Computed values

Calculations on the gas-phase ion-pair dissociation e⁻ + Si(CF₃)Cl₃ → Si(CF₃)Cl₂⁺ + Cl⁻ + e⁻ with B2GP-PLYP-D3(BJ)//ωB97X-D3(BJ) (remark: not checked against measurements) yield a thermochemical threshold energy at 0 K of 9.38 eV.

Calculations on the Pᵢ defect in cubic BAs (space group F-43m) (-1 charge state, excluding phonon scattering by free carriers) with HSE06 (partly with r²SCAN force constants) + T-matrix and Boltzmann transport (remark: the same calculation in r2SCAN missed its lab check on dopants that give free carriers; from a small supercell, whose images affect the defect strongly) yield a threshold defect concentration (lowering the lattice thermal conductivity at 300 K by 10%) of 3.5e+17 cm⁻³ and a threshold defect concentration (lowering the lattice thermal conductivity at 300 K by 50%) of 3.6e+18 cm⁻³.

Calculations on the aqueous cleavage of the Ge-H bond of GeH(GeH3)2-H (a cluster model of germanium) by water (helped by HF) (microsolvated by 3 additional H2O, c(etchant) = 1 mol/L, direct path without an adduct) with ωB97M-V/C-PCM//B3LYP-D4 (remark: this method missed its lab check) yield a Gibbs energy of the reactant complex relative to the separated reactants (25 °C) of 46.8 kJ/mol, a Gibbs energy of the transition state relative to the separated reactants (Ge-O forms, Ge-H breaks and H transfer, 25 °C) of 166.9 kJ/mol and a Gibbs energy of the product complex relative to the separated reactants (25 °C) of 37.9 kJ/mol.

With LC-ωPBE-D3(BJ)/SMD//B3LYP-D4 with no outer waters, we obtain for the binding of F⁻ to [TiF₄(H₂O)₂]⁻ in water to give [TiF₅(H₂O)]²⁻ and H₂O (remark: the same calculation in ωB97M-V/SMD missed its lab check; the method's mean absolute error on like measurements is 8.8 log units) a log10 of the binding constant at 25 °C of 8.5.

Calculations on an O vacancy holding two H in amorphous InGaZnO4 of low density (5.53 g/cm³) (mean over sites) with DD-PBE0 + transition-state theory with r²SCAN prefactors (remark: a learned potential made the glass; not checked against measurements) yield a log10 of the lowest-barrier hop's rate per second (charge 0, from two H on metals to one H on metal and a hydroxyl, at 100 °C) of -8.4, a log10 of the lowest-barrier hop's rate per second (charge 0, from two H on metals to one H on metal and a hydroxyl, at 250 °C) of -2.2 and a log10 of the lowest-barrier hop's rate per second (charge 0, from two H on metals to one H on metal and a hydroxyl, at 400 °C) of 1.3.

Calculations on loss of one H atom from adsorbed CH₂CHC to the surface, forming CH₂CC* and H*, on Al-terminated Al₃Ti(110) with rev-vdW-DF2 (remark: this method missed its lab check) yield an activation barrier from the adsorbed reactant of 1.16 eV.

Calculations on a surface Si atom (bonded to 2 Si and 4 Ti, and to C of the adsorbate; 0.2 Å above the adsorbate-free surface's top heavy atom) beside reacted InMe3 (split into C2H6In (on Si and Ti) and CH3 (on Si)) on clean C54-TiSi₂(001) (adsorption density 0.64 nm⁻²) with r²SCAN+rVV10 (remark: the thin slab distorts; the surface is metastable, as it has a lower form; other products may be lower) yield a shortest bond length Si-Si of 2.47 Å, a longest bond length Si-Si of 2.53 Å, a shortest bond length Si-Ti of 2.68 Å, a longest bond length Si-Ti of 2.91 Å and a bond length Si-C (to the adsorbate) of 1.94 Å.

Calculations on a C atom (in C5H9O2; bonded to 3 H and C; one of 2 alike) of reacted acetylacetone (enol) (turned into C5H9O2 (with H from the slab, on Si)) on Si0.5Ge0.5(100)-(2×1), with one H on each dimer atom (coverage 0.82 per nm²) with r²SCAN ΔSCF on r²SCAN+rVV10 geometries (remark: not checked against measurements; one random arrangement of the alloy; other products may be lower) yield a core-level C 1s binding-energy shift (relative to C bonded to 3 H and C in gaseous Hacac, 1.49 Å from its heavy neighbour) of -1.98 eV, an initial-state part of the C 1s shift (relative to C bonded to 3 H and C in gaseous Hacac, 1.49 Å from its heavy neighbour) of -0.42 eV and a final-state (screening) part of the C 1s shift (relative to C bonded to 3 H and C in gaseous Hacac, 1.49 Å from its heavy neighbour) of -1.56 eV.

With transition-state theory with Eckart tunneling on PBE0-D3(BJ)//ωB97X-D3(BJ), we obtain for the oxidative addition IrCl(CO)₃(g) + SiH₄(g) → IrH(SiH₃)Cl(CO)₃(g) (remark: the same calculation in ωB97M-V missed its lab check on rates; may be far slower at low pressure) a log10 of the rate constant in cm³ molecule⁻¹ s⁻¹ (100 °C, high-pressure limit) of -14.3, a log10 of the rate constant in cm³ molecule⁻¹ s⁻¹ (200 °C, high-pressure limit) of -14.0, a log10 of the rate constant in cm³ molecule⁻¹ s⁻¹ (300 °C, high-pressure limit) of -13.8 and a log10 of the rate constant in cm³ molecule⁻¹ s⁻¹ (400 °C, high-pressure limit) of -13.6.

Calculations on the clean rutile TiO₂(110) surface after O → 2 Cl exchange at 1.7 O sites per nm² (A = 1.15 nm² per surface cell) with HSE06//r²SCAN+rVV10 (remark: a rebuilt layer, which a real surface needn't reach; sensitive to the slab's thickness) yield a highest occupied level of the slab's upper half (relative to vacuum) of -8.94 eV and a lowest unoccupied level of the slab's upper half (relative to vacuum) of -5.47 eV.

Calculations on the reaction Mo((CH3)3CN)2(N(CH3)2)2* + O* → Mo(CH3C(CH2)(CH3)N)((CH3)3CN)(N(CH3)2)2* + OH* on Mo(110) precovered with 4.6 O per nm² (lateral cell area: 1.75 nm²) with r²SCAN+rVV10//rev-vdW-DF2 (remark: the same calculation in rev-vdW-DF2 missed its lab check on clean surfaces' barriers; the clean surface's cell may differ in width) yield an energy of the transition state less that on the clean surface, both relative to the gas of 1.00 eV.

Calculations on Si-terminated fluorite-type CoSi₂(111) with one N adatom per surface cell (cleavage plane chosen to leave the surface layer 0.77 Å above the adjacent (Co) layer, 147 Å² in-plane cell) with r2SCAN meta-GGA (remark: not checked against measurements) yield a fraction of reflected electrons that keep their in-plane wavevector of 0.52 and a fraction of electrons reflected into another band of 0.44.

With r²SCAN+rVV10, we obtain for the band of the rock of SiH2 bonded to C and Cl (mixed with the antisymmetric Si-C stretch of C bonded to four Si; skeletal bend at Si bonded to C, Cl and two Si; one mode per cell) at the reacting site after the step SiH2Cl2(g) → SiH2Cl* + Cl* (at the two atoms of one dimer (bare Si and bare C)) on otherwise hydrogen-saturated 2×1 silicon (001) surface (A_cell = 2.4 nm²) (remark: the product may have lower forms) a harmonic wavenumber of 638 cm-1 and a harmonic wavenumber with D in place of H of 616 cm-1.

With r2SCAN meta-GGA, we obtain for a recoiling Hf atom in HfO2 (monoclinic baddeleyite structure, axes a < b < c, β = 99°, bonded to 7 O, 192-atom cell at 0 K, kicked about 3° off [100], 33° from pointing at a bonded neighbour, on a line that passes 1.1 Å from the O atom 1.7 Å ahead, one trajectory after a recoil of 14.3 eV) (remark: not checked against measurements; may be off, as a trajectory didn't conserve energy well) a potential energy over the perfect crystal's (at the trajectory's highest frame) of 10.97 eV.

With B2GP-PLYP-D3(BJ)//ωB97X-D3(BJ), we obtain for the gas-phase ion-pair formation e⁻ + GeMe3(NHMe) → GeMe2(NHMe)⁺ + CH3⁻ + e⁻ (remark: not checked against measurements) a thermochemical threshold energy at 0 K of 9.03 eV.

Calculations on the nickel–krypton neutral-atom pair in isolation (lowest-energy spin-unrestricted solution found) with scalar-relativistic r²SCAN yield a net number of unpaired spins (1.2 Å apart) of 0.00, a net number of unpaired spins (1.3 Å apart) of 0.00, a net number of unpaired spins (1.4 Å apart) of 0.00, a net number of unpaired spins (1.5 Å apart) of 0.00, a net number of unpaired spins (1.6 Å apart) of 0.00 and a net number of unpaired spins (1.8 Å apart) of 0.00.